crystal	symmetry	method	near-Fermi-level density of states (DOS, window half-width ≈ 0.2 eV) [states/eV per atom]	Fermi velocity averaged over the Fermi surface [10⁵ m/s]
VRe2	I4/mmm	HISS	0.453	8.029